DFT results

monoclinic Y2PtGa2 in C2/m by vdW-DF3-opt2 (remark: doubtful: it includes the strain energy of another functional's geometry) => heat of formation -0.94 eV/atom
tetragonal Hg5S2Se2Te in I-4m2 by r2SCAN meta-GGA => heat of formation -0.20 eV/atom
Ti3Rh2Pt2 in C2/m by r2SCAN+SOC (remark: doubtful: it includes the strain energy of another functional's geometry) => heat of formation -0.90 eV/atom
ScNb2Rh9 in P4/mmm by r2SCAN+SOC => heat of formation -0.61 eV/atom
monoclinic In2GaAl2As5 in C2 by optB88-vdW (remark: doubtful: it includes the strain energy of another functional's geometry) => heat of formation -0.40 eV/atom
tetragonal Fe3Co in P4/nmm by HSE06 hybrid DFT (remark: doubtful: it includes the strain energy of another functional's geometry) => heat of formation -0.22 eV/atom
monoclinic Ba2C2Br in C2/c by MACE-MPA-0 (machine-learned potential) => heat of formation -0.80 eV/atom
orthorhombic W7Ag in Cmmm by r2SCAN meta-GGA => heat of formation 0.18 eV/atom
monoclinic K2HgTe2 in C2/m by DFT (PBEsol) => heat of formation -0.68 eV/atom
orthorhombic Li3PTe4 in Pmn2_1 by PET-OMat-S (machine-learned potential) => heat of formation -0.49 eV/atom
tetragonal Ba4In2O in I4_1/amd by SevenNet-0 (machine-learned potential) (remark: doubtful: it relaxed to a cell whose proportions differ from the given one's by over 8%) => heat of formation -1.03 eV/atom
orthorhombic PtAuAg2 in Pmm2 by MACE-MPA-0 (machine-learned potential) => heat of formation -0.01 eV/atom